Simulation summary

r2SCAN on HSE06 geometries predicts that the F-La pair (F_O–La_Hf) in monoclinic hafnium(IV) oxide (charge -1, spin 1/2, on the O site with 3 Hf at a mean 2.08 Å, about C1 symmetry, nucleus: Hf with 7 O at 2.04 to 2.25 Å, 5.62 Å from the atom with the most spin) (remark: this charge is never the stable one) has a spin-up minus spin-down electron count in the atom's Voronoi cell of 0.012 electrons.